First-principles data

CrAgP2S6 [P2/c], +2.4% strain along the [001] axis, no transverse cell relaxation by r²SCAN+rVV10 (remark: not the ground state) -> largest on-site spin moment 3.051 μB, strain-induced change in total energy 3.806 meV per atom, stress along the uniaxial loading direction (positive for tension) 2.553 GPa
β-O [R-3m] by LDA -> largest on-site spin moment 0.625 μB
aluminum vanadium niobium oxide AlVNb2O8 [Cm], alternating spin-up and spin-down (001) planes by TM -> largest on-site spin moment 1.711 μB
Ruddlesden–Popper Ru2Sr3O7 [I4/mmm], +2% (110) biaxial strain, out-of-plane dimension fixed by HISS -> largest on-site spin moment 1.321 μB
MnGeSe4 [C2/m], moments aligned ferromagnetically by HSE -> largest on-site spin moment 3.727 μB
cubic FeF3 [Pm-3m], parallel spin alignment by HSE -> largest on-site spin moment 4.167 μB; vs experiment: FeF3 (pyrochlore, Fd-3m): ordered moment 3.32 μB (for Fe, neutron diffraction)
titanium vanadium platinum sulfide TiVPtS6 [Cm] by LDA -> largest on-site spin moment 0.863 μB
InAg2Ce Heusler compound by OFR2 -> largest on-site spin moment 0.853 μB; vs experiment: ordered moment 0.97 μB (L21 type (Heusler), for Ce, 2.2 K, neutron diffraction)
indium sodium titanium oxide In3Na2TiO6 [C2/m] by EV93 -> largest on-site spin moment 0.603 μB
U3O8 [Cmmm], started as C222 by rVV10+U -> largest on-site spin moment 0.861 μB, ΔE relative to Cmmm -1.06 meV per atom
FeRbO6I [P312], 5 GPa by LDA+U (remark: doubtful: it relaxed to a cell whose proportions differ from the given one's by over 8%) -> largest on-site spin moment 3.567 μB
MnTa2S2Se4 [P3m1] by mBEEF -> largest on-site spin moment 3.568 μB
CrGa2TeO8 [Cmmm], biaxially strained by +2.4% in the (001) plane by LAK -> largest on-site spin moment 2.191 μB
lanthanum nickel gallium oxide La2NiGaO6 [C2/m], alternating spin-up and spin-down (110) planes by GGA-PBEsol -> largest on-site spin moment 0.680 μB, total energy minus that of the run with ferromagnetic starting moments 12.27 meV per Ni atom
zirconium vanadium oxide ZrVO4 [P2/c], moments aligned ferromagnetically by r²SCAN -> largest on-site spin moment 0.980 μB
CuAlF5 [Immm] by TM -> largest on-site spin moment 0.801 μB
cesium rubidium nickel iodide CsRbNiI5 [Imm2] by r²SCAN -> largest on-site spin moment 0.912 μB
hexagonal Gd2O3 by GGA-PBEsol -> largest on-site spin moment 6.778 μB
Cs4IrS4 [C2/m], +1.5% uniaxial strain along [100] by r²SCAN (remark: not the ground state) -> largest on-site spin moment 1.381 μB, strain-induced change in total energy 0.368 meV per atom, stress along the uniaxial loading direction (positive for tension) 0.218 GPa
ReTa2S4Se2 [P3m1] by HSEsol -> largest on-site spin moment 0.649 μB
HfZrMoO6 [Cm] by r²SCAN -> largest on-site spin moment 1.750 μB
iron bismuth fluoride FeBi2F8 [C2/m], biaxially strained by +0.5% in the (001) plane by r²SCAN -> largest on-site spin moment 3.533 μB, strain-induced change in total energy 0.236 meV per atom, average in-plane normal stress (+ tensile, − compressive) 0.544 GPa
PbFe2ZrO6 [R32] by r²SCAN -> largest on-site spin moment 3.878 μB
K3MnCl5 [I4/mcm] by r²SCAN+rVV10 -> largest on-site spin moment 4.363 μB